Formula  Symmetry  System  Functional  Remark  Result
Cd5SSe2Te2  R3m  -  PBEsol  without LO-TO splitting  ω_max(Γ) 203 cm-1
triclinic ZnGaAlSeTe₃  P1, #1  -  HSE12  -  conduction-band effective mass 0.40 m_e
tetragonal W₄PdSi₅  P4/mmm, #123  -  HSE06  -  formation energy from the elements 0.08 eV per atom
rhombohedral hafnium indium carbide  R3m, #160  -  PET-OMAD-S (machine-learned potential)  -  formation energy from the elements -0.75 eV per atom
Ga4NP2Bi  Pmm2  -  HSE06  -  density of states within about 0.2 eV of the Fermi energy 0.155 states/eV per atom
tetragonal BeAg₂SnS₄  I4̄, #82  -  r2SCAN  -  hole effective mass mh* harmonically averaged over directions 0.636 m_e
Ge4Si3C  P3m1  -  PBEsol  -  formation energy from the elements 0.33 eV per atom
InGa2B2As5  Imm2  -  HSE06  -  calculated band gap 0.99 eV
cubic Fr₂AgBiBr₆  Fm3̄m, #225  -  HSE06  -  calculated band gap 2.19 eV
orthorhombic BaAgZn₂Ga  Imm2, #44  -  vdW-DF2  -  V/N 26.5 Å^3/atom
tetragonal ScAg₂Ga  P4/mmm, #123  -  rev-vdW-DF2  -  calculated band gap 0.00 eV
tetragonal Nb₆WZn  I4/mmm, #139  -  PBEsol  -  lowest zone-center optical phonon frequency (negative if imaginary) 90.29 cm-1; phonon contribution to the basal-plane electrical resistivity at room temperature 39.93 micro-ohm cm; phonon resistivity ρph parallel to c at room temperature 58.11 micro-ohm cm; electron-phonon coupling constant λ 1.103; conduction-electron mean free path at room temperature 2.124 nm
triclinic CsGeSeS₂  P1, #1  -  PBEsol  -  bulk modulus K 11 GPa
trigonal Ni₂CuAl₂  P3m1, #156  -  EAM (force field)  -  C44 17.91 GPa; Hill-averaged Poisson ratio 0.420; longitudinal sound speed in the polycrystalline material 4.865 km s⁻¹; aggregate shear-wave velocity VS 1.807 km s⁻¹; Debye temperature from elastic wave velocities 247.5 K
orthorhombic Hf₂MoN  Immm, #71  -  PBEsol  -  lowest zone-center optical phonon frequency (negative if imaginary) 121.0 cm-1
rhombohedral ordered Mg₀.₈Zn₀.₂S  R3m, #160  -  r2SCAN  -  ρ_calc 2.433 g/cc; mean nearest-neighbor separation 2.413 Å; lattice parameter a 3.962 Å; c lattice constant 48.64 Å; mean distance d_avg of the 4 nearest atoms from the Mg site 2.440 Å
In4S2Te3Se  P1  -  SCAN+rVV10  -  calculated smallest direct gap 1.304 eV
tetragonal ZrTiAg  P4/mmm, #123  -  r2SCAN-L  -  density of states within about 0.2 eV of the Fermi energy 0.649 states/eV per atom
monoclinic Al₄N₂PSb  Pm, #6  -  PBEsol  -  formation energy from the elements -0.61 eV per atom
Zn5S2SeTe2  Cm  -  HSE06  -  calculated band gap 1.96 eV
rhombohedral Al₄BSb₅  R3m, #160  -  rev-vdW-DF2  -  calculated band gap 0.00 eV
rhombohedral Na₃Ag₃Sb₂  R3̄m, #166  -  HSE06  -  calculated band gap 0.72 eV
ZrTaSeTe3  P3m1  +1% biaxial strain in the (0001) plane  r2SCAN+D3(BJ)  -  density of states within about 0.2 eV of the Fermi energy 0.475 states/eV per atom; E(ε) − E(0) 1.909 meV/atom; direction-averaged in-plane stress σip (positive for tension) 1.046 GPa
monoclinic ordered ScZr₀.₇₅Ti₀.₂₅In  C2/m, #12  -  HISS  doubtful: the reference from which the result counts may be unsound  energy of mixing ΔE_mix (reference states: ScZrIn and ScTiIn, both in space group P63/mmc) -39.74 meV/atom
trigonal Sr₂CaO₃  P3̄m1, #164  -  PBEsol  -  C13 59.66 GPa; C33 183.0 GPa; C44 68.69 GPa; Hill-averaged Poisson ratio 0.236; longitudinal sound speed in the polycrystalline material 6.327 km s⁻¹; aggregate shear-wave velocity VS 3.719 km s⁻¹
orthorhombic In₄Ga₂P₃Bi₃  Pmm2, #25  -  PET-MAD-S 1.6 (machine-learned potential)  without LO-TO splitting  ω_max(Γ) 314 cm-1
Sn2S3Te  P-3m1  -  HSE06+D3(BJ)  -  V/N 24.0 Å^3/atom
orthorhombic Cd₂AlAsN₄  Pmn2₁, #31  -  HSE06  -  calculated band gap 1.98 eV
cubic Mo₃Rh  Fm3̄m, #225  -  PET-OMat-S (machine-learned potential)  -  formation energy from the elements 0.20 eV per atom
scheelite-type scandium vanadate  -  -  r2SCAN  -  shear modulus (VRH average) 52.19 GPa; Young's modulus (Voigt–Reuss–Hill average) 142.4 GPa; C11 309.4 GPa; C12 147.0 GPa; C13 110.6 GPa; C33 238.7 GPa
orthorhombic Ga₄N₃As  Pmm2, #25  -  r2SCAN  without LO-TO splitting  ω_max(Γ) 606 cm-1
orthorhombic In₅NP₃As  Imm2, #44  -1% uniaxial strain along [100]  HISS+SOC  -  calculated band gap 0.83 eV